With r²SCAN, we obtain for TiNi4Cu (F-43m) a mean Bader basin volume (Ti) of 9.7 Å³, a mean Bader basin volume (Ni) of 11.8 Å³ and a mean Bader basin volume (Cu) of 12.6 Å³.
Calculations on RuP$_3$O$_9$ (C2/c) with r²SCAN yield a mean Bader basin volume (Ru) of 12.0 Å³, a mean Bader basin volume (P) of 2.8 Å³ and a mean Bader basin volume (O) of 15.4 Å³.
With r²SCAN, we obtain for Ga$_4$CoY$_2$Ge$_2$ (I4/mmm) a mean Bader basin volume (Y) of 15.9 Å³, a mean Bader basin volume (Co) of 13.9 Å³, a mean Bader basin volume (Ga) of 16.2 Å³ and a mean Bader basin volume (Ge) of 27.6 Å³.
Calculations on C$_{10}$H$_{20}$Br$_2$GeS$_4$ (P2/c) with r2SCAN+rVV10 yield a mean Bader basin volume (Ge) of 21.0 Å³, a mean Bader basin volume (C) of 8.7 Å³, a mean Bader basin volume (H) of 6.4 Å³, a mean Bader basin volume (S) of 24.5 Å³ and a mean Bader basin volume (Br) of 38.5 Å³.